amorphous InGaZnO$_4$ generated with a cooling rate of 270 K/ps, In atom (with a share of the trapped electrons; neighbours O at 2.12, 2.15, 2.26 and 2.54 Å; nearest metal Zn at 2.72 Å; 1.92 Å from the defect) at an O vacancy (charge 0; the missing O was bonded to 2 In and 1 Zn; nearest metals Zn at 1.7 Å, In at 1.9 Å, In at 2.4 Å, Zn at 2.9 Å and Zn at 3.1 Å) by DFT (r2SCAN) (remark: not checked against measurements; a learned potential made the glass; with the core hole its sign may differ) → initial-state In 1s core-level binding energy shift relative to the In average in the defect-free film 0.11 eV, initial-state ΔBE(In 1s) vs. the same atom without the defect 0.41 eV